{"formula": "Si dangling bond (backed by two O and one Si) with added S near the interface of SiO2 on Si(110)", "case": "1.4 angstroms inside the SiO2 (amorphous) from interface 1", "xc": "HSE06", "remark": "one site in one model; one charge is only metastable; a lower structure may be missing; the passivant also bonds to other atoms; this method missed its lab check", "0/-1 CTL with respect to the VBM of Si [eV]": -0.04}
{"formula": "an O vacancy near the interface of HfO2/SiO2 on Si(001) (model 2)", "case": "0.8 Å into the amorphous SiO2 from interface 1, the upper (001) face of Si against SiO2", "xc": "HSE06", "remark": "one site in one model; one charge is only metastable; this method missed its lab check", "+2/0 CTL with respect to the VBM of Si [eV]": -1.40}
{"formula": "Hf replacing Si near the interface of HfO2 on Si(001)", "case": "1.3 Å into the Si from interface 2, the lower (001) face of Si against HfO2, at a site bonded to 4 Si", "xc": "TASK", "remark": "one site in one model; a metastable level in HSE06; includes a wider rearrangement of the stack", "-1/-2 CTL with respect to the VBM of Si [eV]": 0.94}
{"formula": "N on Si's site near the interface of Si4O5N2 on Si(001)", "case": "7.3 Å into the Si from interface 1", "xc": "HSE06", "remark": "one site in one model; this method missed its lab check", "+1/0 CTL with respect to the VBM of Si [eV]": 0.21, "0/-1 CTL with respect to the VBM of Si [eV]": 0.90}